Calculations on the (101) facet of Ta2Ru (P4/mmm, no. 123) (d_slab = 12.1 Å) with r²SCAN+SOC yield a density of states within about 0.2 eV of the Fermi level of 0.845 states/eV per atom.
With r²SCAN, we obtain for Cd on the In site in Zr5In (P-62m, no. 189) (site fraction 1/6) a lattice constant a of 5.543 Å, a lattice constant c of 5.186 Å, a mean distance from the doped site to its 12 nearest neighbours of 3.176 Å and a change in volume per atom of -0.106 %.
Calculations on the (0001) surface of CrPd3Cu3 (P63/m) (4.4 Å film) with r²SCAN (remark: not the ground state) yield a net moment of 0.60 μB per atom.
Calculations on As on the Ge site in Co6SiGe2 (P-62m, no. 189) (site fraction 1/6) with r²SCAN yield a density of states within about 0.4 eV of the Fermi level of 0.845 states/eV per atom, a spin polarisation near the Fermi level of -69.99 %, a net spin moment of the cell of 21.15 μB and a largest spin moment on one atom of 1.356 μB.